Calculated properties

We ran DFT-HSE06 on Ca2Cr3Ni3P6Sr (F222) (under 6 GPa pressure) and found that its average DOS within approximately ±0.4 eV of the Fermi level is 0.306 states/eV per atom.

We ran DFT-PBEsol on AlGa4Ir (I4/mcm) (-3.6% equibiaxial strain in (001), other strain components zero) and found that its average DOS within approximately ±0.4 eV of the Fermi level is 0.359 states/eV per atom, its elastic strain energy is 32.95 meV atom⁻¹ and its direction-averaged in-plane stress σ_ip (positive for tension) is -9.940 GPa.

We ran optPBE-vdW on Ta4ReTe10 (Cm) (+2% biaxial strain in the (001) plane, other dimensions held) and found that its average DOS within approximately ±0.4 eV of the Fermi level is 0.539 states/eV per atom.

When Ag2Ca2CuNi7 (Pm) is calculated with DFT-r2SCAN, the average DOS within approximately ±0.4 eV of the Fermi level is 0.971 states/eV per atom.

We ran DFT-r2SCAN on CdCoFe14 (Cmmm) and found that its average DOS within approximately ±0.4 eV of the Fermi level is 0.627 states/eV per atom, its near-E_F spin polarization is -59.94 % and its largest atomic spin magnetic moment is 2.789 μ_B.

We ran DFT-PBEsol on Ta5VPt2 (P-4m2) (spins alternating (100) planes) and found that its average DOS within approximately ±0.4 eV of the Fermi level is 1.053 states/eV per atom, its largest atomic spin magnetic moment is 0.000 μ_B and its energy relative to the ferromagnetically initialized configuration is 12.98 meV per V atom.

When Au2BaMgZn (F222) (I-4m2-ordered) is calculated with BEEF-vdW, the average DOS within approximately ±0.4 eV of the Fermi level is 0.458 states/eV per atom.

When Pt2CoPdNi4Si4 (Fmm2) is calculated with DFT (LDA), the average DOS within approximately ±0.4 eV of the Fermi level is 0.400 states/eV per atom.